Within r2SCAN+rVV10, a (001)-oriented HgPb2Br4 surface (space group C2/m) (7.2 Å film) is found to have a VBM depth below vacuum of 6.50 eV.
Within HSE06+D3, a freestanding sheet of SnSe2 (tin diselenide) (space group R-3m) (2 layers) is found to have a VBM depth below vacuum of 6.55 eV.
Within DFT (LDA), the (110) face of CdCN2 (cadmium cyanamide) (space group I-42d) (3.4 Å film) is found to have a VBM depth below vacuum of 5.76 eV.
Within DFT (r2SCAN), a (100)-oriented Mg2HgZn2Se5 surface (space group I-4m2) (6.2 Å film) is found to have a VBM depth below vacuum of 5.60 eV.
Within HISS, a (110)-oriented Ga2PSb surface (space group I-42d) (4.1 Å film) is found to have a VBM depth below vacuum of 5.83 eV.
Within HSE12, the (100) surface of HfTiS4 (space group P21) (5.8 Å film) is found to have a VBM depth below vacuum of 6.02 eV.
The (101) surface of Cu2ZnI4 (space group I-42m) (10.6 Å film) was studied in DFT (r2SCAN), where its VBM depth below vacuum equals 5.43 eV.
Within DFT (LDA), a (001)-oriented CsC2N5 surface (space group C2/c) (12.0 Å film) is found to have a VBM depth below vacuum of 6.59 eV.
Within SCAN, a (11-20)-oriented Ca2TeCl2 surface (space group P-3m1) (9.0 Å film) is found to have a VBM depth below vacuum of 4.94 eV.
Within r2SCAN+rVV10, the (001) surface of NiTi2O5 (space group Cmcm) (9.8 Å film) is found to have a VBM depth below vacuum of 5.24 eV.
Within DFT (r2SCAN), the (110) surface of BaSrAgBi (space group F-43m) (5.7 Å film) is found to have a VBM depth below vacuum of 2.78 eV.
Within hybrid DFT (HSE06), the (010) face of TlI3 (thallium triiodide) (space group Pnma) (6.2 Å film) is found to have a VBM depth below vacuum of 6.75 eV.
Within DFT (LDA), a sheet of InSiTe3 (space group P-31m) (3 layers) is found to have a VBM depth below vacuum of 5.34 eV.
a (010)-oriented SrScCuTe3 surface (space group P21/m) (8.4 Å film) was studied in DFT (PBEsol), where its VBM depth below vacuum equals 4.74 eV.
a (11-20)-oriented CdTiTeO6 surface (space group P312) (7.7 Å film) was studied in DFT (r2SCAN), where its VBM depth below vacuum equals 7.67 eV.
A (010)-oriented film of RbAg2Cl3 (about 8 Å thick (on the ordered crystal's own axes)) was studied in DFT (PBEsol), where its VBM depth below vacuum equals 5.61 eV.
Within DFT (PBEsol), the (100) face of CeS2 (cerium disulfide) (space group P4/nmm) (12.0 Å film) is found to have a VBM depth below vacuum of 6.35 eV.
Within DFT (LDA), a (110)-oriented Al2AsBi surface (space group I-42d) (4.3 Å film) is found to have a VBM depth below vacuum of 5.30 eV.
Within DFT (r2SCAN), the (11-20) surface of TiSe (space group P-6m2) (6.7 Å film) is found to have a VBM depth below vacuum of 3.89 eV.
a (11-20)-oriented MgHgS2 surface (space group R-3m) (3.9 Å film) was studied in TASK, where its VBM depth below vacuum equals 6.48 eV.
a (11-20)-oriented InGaAsSb surface (space group P3m1) (6.5 Å film) was studied in optB88-vdW, where its VBM depth below vacuum equals 5.07 eV.
The (001) surface of PbF3 (space group Fm-3m) (18.0 Å film) was studied in DFT (PBEsol), where its VBM depth below vacuum equals 8.28 eV.
A freestanding sheet of Mo5S7SeTe2 (space group Cm) (2 layers) was studied in HISS (remark: doubtful), where its VBM depth below vacuum equals 5.91 eV.
a (110)-oriented zinc-blende aluminum arsenide surface (10.0 Å film) was studied in SCAN, where its VBM depth below vacuum equals 5.59 eV. Experiment gives AlAs (F-43m) an ionisation energy of 6 eV.
Within DFT (LDA), the (11-20) surface of Mg2PbF6 (space group P-31m) (10.6 Å film) is found to have a VBM depth below vacuum of 7.89 eV.
a (110)-oriented SnSi3C2Ge2 surface (space group Fmm2) (4.9 Å film) was studied in DFT (PBEsol), where its VBM depth below vacuum equals 4.75 eV.
a (100)-oriented BaCaCdPAs surface (space group Cmc21) (8.7 Å film) was studied in DFT (r2SCAN), where its VBM depth below vacuum equals 3.78 eV.
Within DFT (r2SCAN), a (100)-oriented film of BaMgAsF (about 11 Å thick (on the ordered crystal's own axes), with Sb for the outermost As) is found to have a VBM depth below vacuum of 3.56 eV.
The (001) face of RbMnO4 (rubidium permanganate) (space group Pnma) (7.6 Å film) was studied in r2SCAN+SOC, where its VBM depth below vacuum equals 7.79 eV.
a (100)-oriented BaZrN2 surface (space group P4/nmm) (6.2 Å film) was studied in hybrid DFT (HSE06), where its VBM depth below vacuum equals 3.15 eV.
a (11-20)-oriented FrCrSe2 surface (space group R-3m) (7.7 Å film) was studied in DFT (PBEsol), where its VBM depth below vacuum equals 2.89 eV.
A freestanding sheet of HfTeSe4 (space group P2/m) (3 layers) was studied in r2SCAN+D3(BJ), where its VBM depth below vacuum equals 5.74 eV.